{"compound": "lutetium scandium fluoride (LuSc2F9)", "space_group": "Cmmm", "system": "neutral lutetium interstitial (Lu_i), supercell size: 24 atoms", "method": "PBEsol", "largest displacement magnitude among host-lattice atoms [Å]": 0.917}
{"compound": "Ge3SSeTe", "space_group": "Cm", "system": "neutral sulfur interstitial (S_i), 24-atom simulation cell, -1.5% equibiaxial strain parallel to (11-20)", "method": "PBE", "largest displacement magnitude among host-lattice atoms [Å]": 1.031}
{"compound": "gallium selenide (GaSe)", "space_group": "P-6m2", "system": "neutral hydrogen interstitial (H_i), supercell size: 32 atoms", "method": "PBE+D3(BJ)", "largest displacement magnitude among host-lattice atoms [Å]": 0.341}
{"compound": "Ba2O6SbV", "space_group": "P4/mmm", "system": "neutral hydrogen interstitial (H_i), supercell size: 30 atoms", "method": "PBE", "largest displacement magnitude among host-lattice atoms [Å]": 0.386}
{"compound": "InPS4", "space_group": "I-4", "system": "neutral hydrogen interstitial (H_i), supercell size: 30 atoms", "method": "PBEsol", "largest displacement magnitude among host-lattice atoms [Å]": 0.666}
{"compound": "indium arsenide (InAs)", "system": "neutral fluorine interstitial (F_i), supercell size: 32 atoms", "method": "PBE", "largest displacement magnitude among host-lattice atoms [Å]": 0.181}
{"compound": "copper oxide (Cu2O)", "space_group": "Pn-3m", "system": "neutral oxygen interstitial (O_i), supercell size: 24 atoms", "method": "PBE", "largest displacement magnitude among host-lattice atoms [Å]": 0.393}
{"compound": "Sn2Ge5Si5", "space_group": "Pm", "system": "neutral H interstitial, 24-atom cell", "method": "PBEsol", "largest displacement magnitude among host-lattice atoms [Å]": 0.558}
{"compound": "HfO4Si", "space_group": "Cmmm", "system": "neutral oxygen interstitial (O_i), supercell size: 24 atoms", "method": "PBEsol", "largest displacement magnitude among host-lattice atoms [Å]": 0.264}
{"compound": "tantalum niobium nitride (TaNbN)", "space_group": "P31m", "system": "neutral boron interstitial (B_i), supercell size: 27 atoms", "method": "PBE", "largest displacement magnitude among host-lattice atoms [Å]": 0.111}
{"compound": "ordered Hf0.5Ti0.5C", "space_group": "R-3m", "system": "neutral nitrogen interstitial (N_i), supercell size: 28 atoms", "method": "PBE", "largest displacement magnitude among host-lattice atoms [Å]": 0.305}
{"compound": "ordered Ge0.25Si0.75", "space_group": "R3m", "system": "neutral fluorine interstitial (F_i), supercell size: 28 atoms", "method": "PBEsol", "largest displacement magnitude among host-lattice atoms [Å]": 0.606}